Calculated properties

r²SCAN+D4 predicts that TaO$_{5}$As (Cc) has a calculated least direct gap of 4.31 eV.

r2SCAN predicts that Na3LiWO5 (P-1) has a density of 4.98 g/cm³, an energy above competing phases of -2 meV/atom and a cohesive energy of 4.93 eV/atom.

r²SCAN+U, scaled to measurement gives SrK$_{2}$Br$_{4}$ (Pbam) (ion: Mn2+, site: Sr) an energy of Mn²⁺'s emission from r2SCAN+U of 2.09 eV.

r2SCAN predicts that ordered Mg$_{0.25}$Cd$_{0.25}$Zn$_{0.5}$BeTe$_{2}$ (P1) has an energy of formation of -0.55 eV per atom.

Experimentally, ZnS (phase not stated) has a formation enthalpy of -206 kJ/mol (298 K). rev-vdW-DF2 gives ZnS (Pnma) an energy of formation of -0.73 eV per atom.

r2SCAN predicts that AlNiPt$_{2}$ (P4/mmm) has a shear modulus of 107 GPa and a Young's modulus of 279 GPa.

r2SCAN predicts that CsCa2Nb3O10 (P21/c) has a mean surface energy of the equilibrium shape of 0.49 J/m², a share of the equilibrium shape on its main form of face of 62 %, a flatness of the equilibrium shape of 3.19, an elongation of the equilibrium shape of 1.01, a sphericity of the equilibrium shape of 0.71 and a formation energy of a 5 nm particle of -2.987 eV per atom.

r²SCAN+rVV10 gives InGaI3 (R-3) a bulk modulus of 10 GPa.

r2SCAN gives the (001) surface of PaP2 (P4/nmm) a work function of 4.72 eV.

band alignment in G0W0 (on r²SCAN's bands) gives a (0001)-oriented PbSb$_{2}$P$_{6}$O$_{22}$ surface (R-3) an ionisation energy by G0W0 of 12.08 eV and an electron affinity by G0W0 at the most stable face of 8.61 eV.

HSE06 predicts that SnKOF$_{3}$ (Pnma) has a calculated least direct gap of 4.76 eV, a calculated band gap with spin-orbit coupling of 4.76 eV, a density of 3.89 g/cm³ and an energy above competing phases of 70 meV/atom.

PBEsol predicts that Ti$_{3}$RbN$_{4}$ (R-3m) has a volume of 11.3 Å³ per atom.

r2SCAN gives LiHgAl3Si3O12 (P-1) a volume of 10.3 Å³ per atom.

G₀W₀@r²SCAN (with r²SCAN's spin-orbit coupling added) predicts that AlZnCdAsSe$_{2}$ (P2) has a calculated least direct gap by G0W0 with spin-orbit coupling of 2.02 eV and a calculated excess of the least direct gap over the band gap by G0W0 with spin-orbit coupling of 0.00 eV.

r2SCAN gives AgV$_{3}$ (P4/nmm) a density of 7.34 g/cm³, an energy above competing phases of 66 meV/atom, a cohesive energy of 4.13 eV/atom and a states at Fermi level of 0.80 per eV per atom.

r²SCAN+rVV10 predicts that AlInLuTl$_{3}$Cl$_{18}$ (P2$_{1}$2$_{1}$2) has a net moment of 0.00 μB per atom.